Computed values

r2SCAN run on In₅Ag₄Ca₂ in Immm finished: volume-normalised absorption cross-section of a small spherical particle in water over 400–700 nm = 16 μm²/μm³, volume-normalised absorption cross-section of a small spherical particle in water over 700–1350 nm = 4.2 μm²/μm³
r2SCAN run on BiSn₂In₉ in P4/mmm finished: volume-normalised absorption cross-section of a small spherical particle in water over 400–700 nm = 5.7 μm²/μm³, volume-normalised absorption cross-section of a small spherical particle in water over 700–1350 nm = 1.2 μm²/μm³
r2SCAN run on AuPtLa₂ in Pmc2₁ finished: volume-normalised absorption cross-section of a small spherical particle in water over 400–700 nm = 21 μm²/μm³, volume-normalised absorption cross-section of a small spherical particle in water over 700–1350 nm = 6.3 μm²/μm³
r2SCAN run on GaY₄N₃ in P6₃/mmc finished: volume-normalised absorption cross-section of a small spherical particle in water over 400–700 nm = 23 μm²/μm³, volume-normalised absorption cross-section of a small spherical particle in water over 700–1350 nm = 11 μm²/μm³
r2SCAN run on Ga₄Zr₂Y in I4/mmm finished: volume-normalised absorption cross-section of a small spherical particle in water over 400–700 nm = 14 μm²/μm³, volume-normalised absorption cross-section of a small spherical particle in water over 700–1350 nm = 6.6 μm²/μm³
r²SCAN+rVV10 run on SnZrNiS₃ in Cmcm finished: volume-normalised absorption cross-section of a small spherical particle in water over 400–700 nm = 12 μm²/μm³, volume-normalised absorption cross-section of a small spherical particle in water over 700–1350 nm = 1.5 μm²/μm³
r2SCAN run on Cu₅Si₂S₇ in Cc finished: volume-normalised absorption cross-section of a small spherical particle in water over 400–700 nm = 1.7 μm²/μm³, volume-normalised absorption cross-section of a small spherical particle in water over 700–1350 nm = 3.6 μm²/μm³
r2SCAN run on La₂SbS₅ in Pbam finished: volume-normalised absorption cross-section of a small spherical particle in water over 400–700 nm = 7.4 μm²/μm³, volume-normalised absorption cross-section of a small spherical particle in water over 700–1350 nm = 2.3 μm²/μm³
r2SCAN run on Ca2Ir3PtSn4 in P-4m2 finished: volume-normalised absorption cross-section of a small spherical particle in water over 400–700 nm = 25 μm²/μm³, volume-normalised absorption cross-section of a small spherical particle in water over 700–1350 nm = 4.9 μm²/μm³
r2SCAN run on PtPd₂Co in P4/mmm finished: volume-normalised absorption cross-section of a small spherical particle in water over 400–700 nm = 13 μm²/μm³, volume-normalised absorption cross-section of a small spherical particle in water over 700–1350 nm = 2.8 μm²/μm³
r2SCAN run on La3Ru2Cu4 in C2/m finished: volume-normalised absorption cross-section of a small spherical particle in water over 400–700 nm = 13 μm²/μm³, volume-normalised absorption cross-section of a small spherical particle in water over 700–1350 nm = 3.9 μm²/μm³
r2SCAN run on CuCo₂MnN in P4/mmm finished: volume-normalised absorption cross-section of a small spherical particle in water over 400–700 nm = 16 μm²/μm³, volume-normalised absorption cross-section of a small spherical particle in water over 700–1350 nm = 5.9 μm²/μm³
r2SCAN run on RhNbO4 in Cmmm finished: volume-normalised absorption cross-section of a small spherical particle in water over 400–700 nm = 7.1 μm²/μm³, volume-normalised absorption cross-section of a small spherical particle in water over 700–1350 nm = 2.4 μm²/μm³
r2SCAN run on Au₂Nb₄CN in P-3m1 finished: volume-normalised absorption cross-section of a small spherical particle in water over 400–700 nm = 11 μm²/μm³, volume-normalised absorption cross-section of a small spherical particle in water over 700–1350 nm = 4.8 μm²/μm³
r2SCAN run on Y2RuZn4 in P4/nmm finished: volume-normalised absorption cross-section of a small spherical particle in water over 400–700 nm = 13 μm²/μm³, volume-normalised absorption cross-section of a small spherical particle in water over 700–1350 nm = 3.6 μm²/μm³
r2SCAN run on SnIn₅Mg₄ in P4/mmm finished: volume-normalised absorption cross-section of a small spherical particle in water over 400–700 nm = 5.1 μm²/μm³, volume-normalised absorption cross-section of a small spherical particle in water over 700–1350 nm = 1.3 μm²/μm³